DFT results

At the DFT (LDA) level, MnAgIn2Te4 (I-42m) (+3% biaxial strain in the (001) plane, other dimensions held) shows a net magnetic moment of 0.5 μB/atom.